First-principles data

At the DFT (PBEsol) level, a neutral titanium antisite on the aluminum site (next to 10 Al and 2 Ti) in TiAl₇ (Fm-3m, cubic) (32-atom host supercell) shows a density of states within about 0.4 eV of the Fermi level of 0.589 states/eV per atom.
According to HSE06 hybrid DFT, LaCrSe3 (Pnma) has a largest spin moment on one atom of 3.091 μB.
According to r2SCAN meta-GGA, a neutral niobium antisite on the germanium site in Nb₆PtGe (Pm-3, cubic) (32-atom host supercell) has a mean outward shift of the defect site's first shell of neighbours of 0.045 Å and a largest shift of a host atom of 0.054 Å.
At the DFT (PBEsol) level, a neutral Pt vacancy (10-fold site) in Pt3Ni5GeSi3 (Pm) (24-atom cell, from the pure elements) (remark: doubtful: a label or description may not fit the structure that was computed) shows a formation energy of 1.26 eV.
At the r2SCAN meta-GGA level, a Na₃Sr₂CaSb₂Bi(010) slab (Amm2, orthorhombic) (20.9 Å thick film) (remark: doubtful: it includes the strain energy of another functional's geometry) shows a surface energy of 0.68 J/m2.
According to PBEsol+D3(BJ), germanium-site antimony (site 1 of 2) in BeCdGe₂As₄ (I-4, tetragonal) (1 in every 10 substituted) (remark: doubtful: the moment doesn't fit the electron count, so bands are partly filled on this k-mesh) has a net spin moment of the cell of 0.557 μB and a largest spin moment on one atom of 0.038 μB.
According to vdW-DF, BaSr₂Ag₃O₆ (C2/m, monoclinic) has a formation energy of -1.80 eV/atom.
At the DFT (PBEsol) level, AuSnSb₂ (I-42d, tetragonal) (remark: without LO-TO splitting) shows a highest zone-center phonon of 169 cm-1.
According to r2SCAN+D4, the (11-20) surface of GaB2P2Sb (P3m1) (5.4 Å film) (remark: doubtful: it includes the strain energy of another functional's geometry) has a surface energy of 1.10 J/m2.
At the r2SCAN+D4 level, a sheet of LiTlCl4 (C2/m) (1 layer) shows an electron effective mass of 0.64 m_e.
At the HSE06 hybrid DFT level, a neutral In-on-Ti antisite in CuTi4InSe8 (I-4m2) (28-atom cell) shows a density of states within about 0.4 eV of the Fermi level of 0.077 states/eV per atom, a spin polarisation near the Fermi level of 96.03 %, a net spin moment of the cell of 7 μB and a largest spin moment on one atom of 0.910 μB.
According to r2SCAN meta-GGA, Au substituting for Ni in NiAl2O4 (I41/amd) (1 in 4) (remark: doubtful: it includes the strain energy of another functional's geometry) has a substitution energy of 3.30 eV.
According to HISS, a CdHg₂Zn₂Se₅(100) slab (I-4m2, tetragonal) (6.3 Å thick film) has an electron affinity of 4.00 eV.
At the r2SCAN meta-GGA level, a neutral Si vacancy in PtGaSi (F-43m) (48-atom cell) (remark: doubtful) shows a density of states within about 0.4 eV of the Fermi level of 0.372 states/eV per atom.
At the r2SCAN meta-GGA level, a neutral copper antisite on the silicon site in LuCu₂Si₂ (I4/mmm, tetragonal) (25-atom host supercell) shows a density of states within about 0.4 eV of the Fermi level of 0.270 states/eV per atom.
According to HSE06 hybrid DFT, an Ir₆NiGa₅(001) slab (Immm, orthorhombic) (12.7 Å thick film) has a magnetic moment of 0.16 μB/atom.
According to DFT (PBEsol), Sr₄Pt₂Cd₆AlGa₇ (I-42m, tetragonal) has a formation energy of -0.39 eV/atom.
At the HSE06 hybrid DFT level, scandium-site tungsten in ScCuGa₂ (P4/mmm, tetragonal) (1 in every 8 substituted) (remark: doubtful: it includes the strain energy of another functional's geometry) shows a substitution energy of 1.70 eV.
According to DFT (PBEsol), the (010) surface of MoNiSi (Pnma) (9.0 Å film) has a surface energy of 2.96 J/m2.
At the r2SCAN+D3(BJ) level, the (110) surface of Sr2Zr3O8 (C2/m) (5.6 Å film) shows a surface energy of 1.22 J/m2.
According to DFT (PBEsol), Sb substituting for P in Ga4NPAs2 (Pmm2) (1 in 4) has a density of states within about 0.4 eV of the Fermi level of 0.048 states/eV per atom.
According to SCAN, Cr substituting for Hf in HfO2 (P42/nmc) (1 in 8) has a net spin moment of the cell of 2 μB and a largest spin moment on one atom of 1.893 μB.
At the HSE06 hybrid DFT level, silver-site gold (next to 3 Ga and 6 Sc) in ScAgGa (P31m, trigonal) (1 in every 9 substituted) shows a substitution energy of -1.21 eV.
According to r2SCAN+rVV10, AlB2-type ZrB₂ (P6/mmm, hexagonal) has a density of states within about 0.4 eV of the Fermi level of 0.099 states/eV per atom.